DFT results

isolated neutral Li–Na atom pair, lowest electronic state found, relative to the separate atoms
functional: scalar-relativistic MP2
remark: not checked against measurements
interaction energy (1.2 Å apart): 5.768 eV
interaction energy (1.3 Å apart): 4.235 eV
interaction energy (1.4 Å apart): 3.189 eV
interaction energy (1.5 Å apart): 2.427 eV
interaction energy (1.6 Å apart): 1.836 eV
interaction energy (1.8 Å apart): 0.950 eV

HZO (No. 7), Mg dopant on a Hf site (MgHf), polar orthorhombic phase, Hf and Zr in alternate (001) planes, charge -2
functional: r2SCAN
remark: such values missed their lab check
initial-state O 1s binding-energy shift from the perfect crystal (one atom 3.6 Å from the defect's centre): -0.29 eV